Calculated properties

Compound; System; Method; Nuclear quadrupole coupling constant (NQCC) of gallium-69 [MHz]; Site spin magnetisation (Voronoi-cell integration) [electrons]
monoclinic gallia; complex of Ga-site Mg and Ga-site In (Mg_Ga–In_Ga), charge 0, spin 1/2, on the Ga site with 6 O at a mean 2.00 Å and the Ga site with 6 O at a mean 2.00 Å, about C1 symmetry, nucleus: Ga with 6 O at 1.93 to 2.09 Å, 2.09 Å from the atom with the most spin; r2SCAN on HSE06 geometries; 17.2; -0.006